First-principles data

## C at the Si site near the SiO2/polar 4H-SiC interfaces, model no. 3, 0.8 Å into the 4H-SiC from interface 1, the Si face, (0001), of 4H-SiC against SiO2, at a site bonded to 3 C + 1 O
HISS results
remark: one site in one model; shallow levels aren't counted; its rebonding leaves an atom further out short of a bond
stable charge state in the p-type limit (E_F at the top of the 4H-SiC valence band): 2 e
q(E_F = E_C), 4H-SiC: -2 e

## a C dangling bond (backed by three Si) with added SH near the interface of Al2O3 on 4H-SiC(0001), 1.1 Å into the 4H-SiC from interface 2, the C face, (000-1), of 4H-SiC against Al2O3
HISS results
remark: one site in one model; shallow levels aren't counted; a lower structure may be missing; the passivant also bonds to other atoms; the passivant doesn't stay bonded at the defect; the defect moves or rebonds away from this site; a nearby site is lower; a lower state of another sort isn't counted; its depth differs with its charge
stable charge state in the p-type limit (E_F at the top of the 4H-SiC valence band): 0.00 e
q(E_F = E_C), 4H-SiC: -2 e